First-principles data

Crystal, Space group, Method, Result
CuMg₁₄FeO₁₆, Pmmm, r²SCAN+U, nearest neighbours (Fe–O) 2.02 Å; nearest neighbours (Mg–O) 2.07 Å; nearest neighbours (Cu–O) 2.10 Å
Hf₂Pt₉Ag, P4/mmm, DFT-r2SCAN, nearest neighbours (Hf–Pt) 2.76 Å; nearest neighbours (Pt–Pt) 2.81 Å; nearest neighbours (Pt–Ag) 2.82 Å
CeRhSi₂, Cmcm, DFT-r2SCAN, nearest neighbours (Rh–Si) 2.36 Å; nearest neighbours (Ce–Si) 3.18 Å
UVCl₆, C2/m, r²SCAN+U+rVV10, nearest neighbours (V–Cl) 2.47 Å; nearest neighbours (U–Cl) 2.63 Å